According to r2SCAN, an O atom (bonded to 1 In, 2 Ga and 1 Zn; 2.73 Å from the defect) at interstitial H (charge -1; as H on metal; nearest metals Ga at 1.6 Å, Zn at 2.4 Å, Ga at 3.3 Å, Zn at 3.4 Å and Zn at 3.5 Å) in reduced-density amorphous InGaZnO4 (ρ = 4.75 g cm⁻³) (remark: such values missed their lab check; a learned potential made the glass; usually not the lowest form at this charge) has a quadrupole coupling C_Q of ¹⁷O of 2.51 MHz and a field-gradient asymmetry η of 0.49.